Crystal	Case	Functional	Result
the second intermediate in the aqueous cleavage of the Si-N bond of SiF3-NHCH3 (a cluster model of SiCN) by water	3 further explicit waters, in pure water, associative path; at this point: adduct	B3LYP-D4/C-PCM	Si-N distance (bond to the leaving group) 1.738 Å; Si-O distance (new bond) 1.699 Å; angle between the new bond and the bond to the leaving group 122 degrees
first intermediate in the aqueous cleavage of the Si-N bond of Si(NH2)2(OH)-N(SiH3)2 (a cluster model of silicon nitride) by HF2⁻ with NH4⁺	3 further explicit waters, etchant at 1 mol/L, its parts already together, associative path; at this point: adduct	B3LYP-D4/C-PCM	Si-N distance (bond to the leaving group) 1.764 Å; Si-F distance (new bond) 1.736 Å; angle between the new bond and the bond to the leaving group 95 degrees
second transition state in the aqueous acid hydrolysis of the Si-N bond of Si(OH)₃-N(CH₃)SiH₃ (a cluster model of SiCN) by H₃O⁺	3 further explicit waters, etchant at 1 mol/L, associative path; at this point: Si-N breaks and H transfer	B3LYP-D4/C-PCM	Si-N distance (bond to the leaving group) 2.579 Å; magnitude of the imaginary frequency 62 cm-1
TS-1 of the aqueous hydrolytic cleavage of the Si–N bond of Si(NH₂)₃–NH₂ (cluster representing Si3N4) by water	no further explicit waters, etchant at 1 mol/L, associative path; at this point: Si-O forms and H transfer	B3LYP-D4/C-PCM	Si-N distance (bond to the leaving group) 1.864 Å; magnitude of the imaginary frequency 212 cm-1; Si-O distance (forming bond) 2.479 Å; angle between the forming bond and the bond to the leaving group 71 degrees
TS2 structure on the Si–N cleavage pathway of SiF₃-NHCH₃ (a molecular model of SiCN) reacting with H₃PO₄ in water	3 further explicit waters, etchant at 1 mol/L, associative path; at this point: 2 H transfers	B3LYP-D4/C-PCM	Si-N distance (bond to the leaving group) 1.736 Å; magnitude of the imaginary frequency 521 cm-1
TS1 for aqueous OH⁻/N(CH₃)₄⁺ cleavage of the Si-N bond in the silicon nitride cluster Si(NHSiH₃)(NH₂)₂-NH₂	3 further explicit waters, etchant at 1 mol/L, its parts already together, associative path; at this point: Si-O forms	B3LYP-D4/C-PCM	Si-N distance (bond to the leaving group) 1.721 Å; magnitude of the imaginary frequency 125 cm-1; Si-O distance (forming bond) 2.620 Å; angle between the forming bond and the bond to the leaving group 80 degrees
second transition state in the aqueous cleavage of the Si-N bond of Si(OH)F₂-NHSiH₃ (a silicon nitride cluster model) by HF₂⁻ with NH₄⁺	3 further explicit waters, etchant at 1 mol/L, its parts already together, associative path; at this point: 2 H transfers	B3LYP-D4/C-PCM	Si-N distance (bond to the leaving group) 1.795 Å; magnitude of the imaginary frequency 910 cm-1
reactant complex of the gas-phase protolysis Si(CH3)3(N(CH3)2) + CH3CH2OH → Si(CH3)3(OCH2CH3) + HN(CH3)2	singlet spin state	ωB97X-D3(BJ)	Si-N distance (bond that the reaction breaks) 1.75 Å; Si-N Mayer bond order (bond that the reaction breaks) 0.96; H-O distance (bond that the reaction breaks) 0.98 Å; H-O Mayer bond order (bond that the reaction breaks) 0.95; Si-O distance (bond that the reaction forms) 3.75 Å; Si-O Mayer bond order (bond that the reaction forms) 0.00
second transition state in the aqueous cleavage of the Si-N bond of Si(NH₂)₂(OH)-NH₂ (a silicon nitride cluster model) by HF₂⁻ with NH₄⁺	3 further explicit waters, etchant at 1 mol/L, its parts already together, associative path; at this point: Si-N breaks	B3LYP-D4/C-PCM	Si-N distance (bond to the leaving group) 2.926 Å; magnitude of the imaginary frequency 68 cm-1
first intermediate in the aqueous cleavage of the Si-N bond of Si(NH2)2-NH in the ring Si(NH2)2NH(SiH2NH)3 (a cluster model of silicon nitride) by HF with H3O⁺	3 further explicit waters, etchant at 1 mol/L, its parts already together, associative path; at this point: adduct	B3LYP-D4/C-PCM	Si-N distance (bond to the leaving group) 1.719 Å; Si-O distance (new bond) 1.853 Å; angle between the new bond and the bond to the leaving group 92 degrees